According to PBE0-D3(BJ)/SMD//B3LYP-D4 with no outer waters, the conversion of [Ta(HPO4)(OH)4(H2O)]⁻ by H3PO4 into [Ta(HPO4)(H2PO4)(OH)3]⁻ plus 2 H2O in aqueous solution (ligand, in any protonation state: phosphate) (remark: not checked against measurements, and ωB97M-V/SMD's mean absolute error on binding constants is 9.3 log units) has a logarithmic equilibrium constant log K at 25 °C of 8.6. At the r2SCAN-D4/SMD//B3LYP-D4 with 12 explicit outer waters level, the aqueous equilibrium [As(H2PO4)(OH)2] + H3PO4 ⇌ [As(H2PO4)2(OH)] + H2O (ligand, in any protonation state: phosphate) (remark: not checked against measurements, and ωB97M-V/SMD's mean absolute error on binding constants is 2.5 log units) shows a logarithmic equilibrium constant log K at 25 °C of -2.3. At the ωB97M-V/SMD//B3LYP-D4 with 12 explicit outer waters level, the aqueous equilibrium [CrO2(OH)2] + C4H6O6 ⇌ [CrO2(C4H5O6)(OH)] + H2O (ligand, in any protonation state: L-tartrate) (remark: not checked against measurements, and ωB97M-V/SMD's mean absolute error on binding constants is 2.5 log units; a species often fell apart among outer waters) shows a logarithmic equilibrium constant log K at 25 °C of 1.8 and a ΔG°_rxn(25 °C) of -10.2 kJ/mol. According to ωB97M-V/SMD//B3LYP-D4 with 12 explicit outer waters, the aqueous conversion of [Hf(OH)4(H2O)2] and C5H2F6O2 into [Hf(C5HF6O2)(OH)3(H2O)] with elimination of 2 H2O (ligand, in any protonation state: hexafluoroacetylacetonate) (remark: not checked against measurements, and ωB97M-V/SMD's mean absolute error on binding constants is 2.5 log units) has a logarithmic equilibrium constant log K at 25 °C of 9.8 and a ΔG°_rxn(25 °C) of -56.1 kJ/mol. At the ωB97M-V/C-PCM//B3LYP-D4 with no outer waters level, the aqueous ligand exchange reaction [TiO(OH)4]²⁻ + C7H6O3 → [Ti(C7H4O3)(OH)4]²⁻ + H2O (ligand, in any protonation state: salicylate) (remark: not checked against measurements, and ωB97M-V/SMD's mean absolute error on binding constants is 9.3 log units) shows a logarithmic equilibrium constant log K at 25 °C of 15.5. According to ωB97M-V/C-PCM//B3LYP-D4 with no outer waters, the reaction [Zr(OH)2(H2O)6]²⁺ + C6H5NO2 ⇌ [Zr(C6H4NO2)(OH)(H2O)5]²⁺ + 2 H2O in aqueous solution (ligand, in any protonation state: picolinate) (remark: not checked against measurements, and ωB97M-V/SMD's mean absolute error on binding constants is 9.3 log units) has a logarithmic equilibrium constant log K at 25 °C of 7.2.